Calculated properties

We ran r2SCAN+D3(BJ) on a nanosheet of monoclinic Mo<sub>2</sub>VS<sub>3</sub>Se<sub>3</sub> (space group #8) (1 layer) and found that its mean distance to the nearest neighbour is 2.415 Å, its height between the outermost atoms is 3.361 Å, its lattice constant a is 3.244 Å and its lattice constant b is 16.86 Å.
We ran r²SCAN on the (11-20) face of rhombohedral Mg<sub>3</sub>TiRh<sub>4</sub> (space group #166) (10.9 Å film) and found that its mean distance to the nearest neighbour is 2.574 Å, its distance between the film's outermost nuclei is 9.128 Å and its shortest distance between two atoms is 2.487 Å.
We ran r²SCAN on the (110) face of tetragonal Rh<sub>8</sub>Pt (space group #139) (11.4 Å film) and found that its mean distance to the nearest neighbour is 2.646 Å, its distance between the film's outermost nuclei is 9.411 Å and its shortest distance between two atoms is 2.619 Å.
When the (100) face of orthorhombic In<sub>2</sub>AlSb<sub>3</sub> (space group #59) (12.5 Å film) is calculated with PBEsol, the mean distance to the nearest neighbour is 2.885 Å, the distance between the film's outermost nuclei is 10.96 Å and the shortest distance between two atoms is 2.753 Å.
We ran r²SCAN on the (100) face of orthorhombic Au<sub>3</sub>In<sub>4</sub>Sb<sub>2</sub> (space group #71) (9.3 Å film) and found that its mean distance to the nearest neighbour is 2.831 Å, its distance between the film's outermost nuclei is 8.037 Å and its shortest distance between two atoms is 2.757 Å.
When the (110) face of tetragonal Ta<sub>3</sub>W<sub>2</sub>Mo (space group #123) (9.1 Å film) is calculated with r²SCAN, the mean distance to the nearest neighbour is 2.739 Å, the distance between the film's outermost nuclei is 6.808 Å and the shortest distance between two atoms is 2.732 Å.
We ran HSE06 on the (100) surface of RbAuS2 (space group P4/mbm) (15.3 Å film) and found that its mean distance to the nearest neighbour is 2.633 Å, its distance between the film's outermost nuclei is 13.97 Å and its shortest distance between two atoms is 2.352 Å.
We ran r²SCAN on the (001) face of monoclinic Y<sub>3</sub>Se<sub>2</sub>S<sub>2</sub> (space group #12) (13.6 Å film) and found that its mean distance to the nearest neighbour is 2.750 Å, its distance between the film's outermost nuclei is 12.04 Å and its shortest distance between two atoms is 2.670 Å.